[DFT (r2SCAN)] Fe64NiSi63 (Pm-3m): volume = 10 Å³ per atom
[r2SCAN, against HSE06's band edges] monoclinic Be₂Si₂As₃P (C2, #5), Ge incorporated on the As sublattice: defect's deepest level, from the nearer band edge = 0.28 eV, defect's acceptor level, above the valence-band top = 0.28 eV, defect's classical barrier to capture = 3.88 eV, peak energy of the acceptor's emission = 1.23 eV
[DFT (r2SCAN)] orthorhombic Mg₂GaSbN₄ (010) surface (Pmn2₁, #31): surface energy = 1.3 J/m²
[the study of a defect (r2SCAN, against HSE06's band edges)] Zn4Se3S (R3m), interstitial Al: defect's formation energy in mid-gap, under the growth that favours it = 2.64 eV, interstitial's formation energy in mid-gap, from its element = 2.35 eV
[DFT (r2SCAN)] monoclinic BaGa₄O₇ (C2/c, #15): volume = 15 Å³ per atom
[r2SCANh] monoclinic ZrGe₇Si₁₆S₄₈ (C2, #5): volume = 23 Å³ per atom
[DFT (r2SCAN)] hexagonal SrCu (112̄0) surface (P6₃/mmc, #194) (remark: on (11−20), N next to Sr, H to Cu and Sr): barrier to splitting gaseous NH3 in r2SCAN = 0.13 eV, barrier to splitting adsorbed NH3 in r2SCAN = 0.85 eV, transition-state energy for splitting NH3 in r2SCAN = 0.13 eV
[DFT (r2SCAN)] TaFeIr2 (P4/mmm), neutral Fe vacancy: change of the net moment by a vacancy = 2.77 μB
[DFT (r2SCAN)] monoclinic Sr₃IrO₆ (P2₁/c, #14): shear modulus = 48 GPa, Young's modulus = 126 GPa
[DFT (r2SCAN)] LiSrBS3 (Pnma): density-of-states mass of the electrons = 1.15 mₑ, density-of-states mass of the holes = 3.75 mₑ, electrons' least distance to the next band, among the states near their edge = 0.25 eV, electron mass in the lightest direction = 0.71 mₑ, electron mass in the heaviest direction = 2.08 mₑ, distance from the electrons' edge to the other spin's = 0.00 eV
[r2SCAN+rVV10] tetragonal In₂Se₂S (I4₁md, #109): shear modulus = 8 GPa, Young's modulus = 20 GPa
[DD-RSH-CAM with spin-orbit coupling] orthorhombic Cu₂ZnIn₂S₅ (C222₁, #20): theoretical excess of the least direct gap over the band gap by DD-RSH-CAM = 0.00 eV